formula & symmetry & system & functional & mean atomic volume [Å³/atom] \\
\hline
W$_{3}$MoSe$_{4}$Te$_{4}$ & P3m1 & biaxially strained by -1% in the (0001) plane & rev-vdW-DF2 & 22.7 \\
SrSc$_{2}$TiO$_{6}$ & P4/mmm & - & MACE-MPA-0 (machine-learned potential) & 12.9 \\